Computed values

rhombohedral Mg2Cu3Bi (R-3m, rhombohedral) | HSE06 | electronic density of states near the Fermi level (within about 0.2 eV) 0.282 states/eV per atom
tetragonal CoNi2 (I4/mmm, tetragonal) | PBEsol | ΔHf -0.01 eV/atom
Al2GaP3Ge3S3 (P31m) | HSE06+D3(BJ) | calculated band gap 1.29 eV
tetragonal Sc2HfAg (P4/mmm, tetragonal) | PBEsol | lowest zone-center optical phonon frequency (negative if imaginary) 89.58 1/cm
rhombohedral Ca2LaNbO6 (R3, rhombohedral), external pressure of 16 GPa | optB88-vdW | volume per atom 13.0 Å³/atom
trigonal Sc2AuGa3 (P3m1, trigonal) | PBEsol | lowest zone-center optical phonon frequency (negative if imaginary) 96.16 1/cm | ab-plane electron-phonon resistivity at 300 K 24.83 uOhm cm | c-axis resistivity due to electron-phonon scattering at 300 K 69.59 uOhm cm | dimensionless electron–phonon coupling λel-ph 0.168 | electron MFP at 300 K 11.68 nm
MgHgBe2Te4 (P3m1) | PBEsol | calculated Eg (direct) 0.800 eV
rhombohedral Cu2TeBr6 (R-3, rhombohedral) | rVV10 | lowest zone-center optical phonon frequency (negative if imaginary) 41.99 1/cm
trigonal RbLiCdO2 (P3m1, trigonal) | LDA (VWN) | calculated Eg (direct) 1.132 eV
tetragonal Zn5Se2Te3 (I-4m2, tetragonal) | r²SCAN+D4 | calculated Eg (direct) 1.519 eV
cubic Mg6HfO8 (Fm-3m, cubic) | mBJ | hole conductivity effective mass (directional harmonic mean) 2.496 m_e
Sc6Ga2N (Fm-3m) | SCAN+rVV10 | electronic density of states near the Fermi level (within about 0.2 eV) 0.902 states/eV per atom
MgCu2Se2 (P-3m1) | r2SCAN | hole conductivity effective mass (directional harmonic mean) 0.632 m_e
AgInSnTe3Se (P1) | PBEsol | volume per atom 31.7 Å³/atom
orthorhombic GeSiC (Imm2, orthorhombic), -1.5% uniaxial deformation along [100] | HSE12 (remark: doubtful) | calculated Eg (direct) 0.428 eV
rhombohedral Pb3SnSe4 (R-3m, rhombohedral) | optB88-vdW (remark: doubtful: it includes the strain energy of another functional's geometry) | ΔHf -0.56 eV/atom